Computed values

Calculations on oxygen vacancies in c-In2O3 (charge +2, no free-carrier scattering, 1e20 defects/cm³, 300 K, relaxation-time approximation) with PBEsol (partly with r2SCAN force constants) + T-matrix and Boltzmann transport (remark: the same calculation in r2SCAN missed its lab check on dopants that give free carriers; the defect's scattering is probably a little low; the change in the bonds probably reaches beyond the atoms calculated; a lower structure may have been missed; this charge state may not be the stable one) yield a ν at 50% cumulative κ_L of 1.3 THz and a phonon mean free path at 50% cumulative thermal conductivity of 120 nm.
Calculations on HfO2 (Pca2₁) doped with C at 3.12% of the cation sublattice (stress-free, one quasi-random Hf31CO64 cell, single domain, axis 1 the long one and 3 along the polarization as counted from fluorite) with DFT-PBEsol (remark: not checked against measurements) yield a piezoelectric coefficient d33 of -1.2 pm/V, a piezoelectric coefficient d31 of -2.7 pm/V, a piezoelectric coefficient d32 of -1.9 pm/V, a piezoelectric coefficient d15 of -2.6 pm/V, a piezoelectric coefficient d24 of 6.8 pm/V and a d33,f with in-plane substrate clamping, along c of -2.67 pm/V.